DFT results

At the rev-vdW-DF2 level, subsurface interstitial O under the Al/Rh-terminated RhAl(110) surface (the most weakly bound atom of an adsorbed layer of 5.3 O atoms/nm² (4 per cell), with the others left on the surface, most stable site 2.15 to 4.3 Å deep) shows a vibrational frequency of O in the fixed host (lowest of three modes) of 353 cm⁻¹, a vibrational frequency of O in the fixed host (middle of three modes) of 535 cm⁻¹ and a vibrational frequency of O in the fixed host (highest of three modes) of 563 cm⁻¹.
According to optB88-vdW//r2SCAN+rVV10, the reaction Hf(NMe2)4 → C8H23HfN4* + H* (by C-H scission; Hf(NMe2)4 = tetrakis(dimethylamido)hafnium) at a full inhibitor layer of 1,3-dimethylimidazol-2-ylidene (bound by IMe → C5H7N2* + ½ H2; 3.4 per nm²) on bare Cu(111) (1.48 nm² cell) (remark: not checked against measurements; its electronic state is in doubt; the inhibitors move aside, over an unknown barrier) has a transition-state energy (relative to the separated reactants) of 1.06 eV and an activation barrier (from the adsorbed state) of 2.00 eV.
According to ωB97M-V//ωB97X-D3(BJ), the reaction SFBr⁺(g) → SBr⁺(g) + F(g) (remark: not checked against measurements) has a dissociation energy at 0 K of 3.40 eV.
According to r2SCAN+rVV10, the reaction Si-H* + AlMe3 → Si-AlMe2* + CH4 (ligand exchange on a hydrogen-ended surface) on Si0.5Ge0.5(100)-(2×1), with one H on each dimer atom (1.22 nm² cell) (remark: not checked against measurements; one random arrangement of the alloy) has an activation barrier (from the adsorbed state) of 0.91 eV, a transition-state energy (relative to the separated reactants) of 0.40 eV, a reverse barrier (from the adsorbed products) of 1.31 eV and an overall barrier (largest rise from any state to a later one, desorption included) of 0.91 eV.